DFT results

- bare (111)-oriented platinum surface, ordered monolayer of the phosphonic acid C2H7O3P (R-PO(OH)2 → RPO3H* + ½ H2, R = ethyl), 4.28 molecules per square nanometre, with 2 in the computational cell: BEEF-vdW on rev-vdW-DF2 geometries (remark: not checked against measurements) grafting energy per molecule from the vapour onto the ungrafted surface (favourable when negative) -0.39 eV, work function Φ of the uncoated substrate 5.92 eV
- bare monoclinic HfO2(001), ordered monolayer of the sulfonic acid C6H6O3S (R-SO3H → RSO3* + H*, R = phenyl, H* on a surface anion), 2.53 molecules per nm², 2 per cell: rev-vdW-DF2 (remark: not checked against measurements; the surface may rebuild to a lower form; includes a rearrangement of the surface) grafting energy per molecule from the vapour onto the ungrafted surface (favourable when negative) -3.09 eV, areal reaction energy ΔE/A (uncoated surface and gas as reference, ΔE < 0 favorable) -7.8 eV/nm²